First-principles data

When the (010) surface of Ti3In2Se6 (space group C2/m) (16.0 Å film) is calculated with PBEsol, the E_surf is 0.6 J/m2.
When orthorhombic calcium chromium oxide CaCrO3 (001) (space group Pnma) (7.8 Å slab) is calculated with vdW-DF-C09 (remark: not the ground state; doubtful: it includes the strain energy of another functional's geometry), the E_surf is 1.4 J/m2.
We ran PBEsol on orthorhombic intermetallic HfPtPd2 (001) (space group Cmcm) (9.2 Å slab) and found that its E_surf is 1.9 J/m2.
When tetragonal intermetallic CaPd2InGa (100) (space group P4/nmm) (6.5 Å slab) is calculated with PET-OMat-S (machine-learned potential), the E_surf is 0.8 J/m2.